Calculated properties

Pt2CuAl in Fm-3m by EAM (force field) → relative total energy (P4/mmm phase taken as zero) 94.38 meV/atom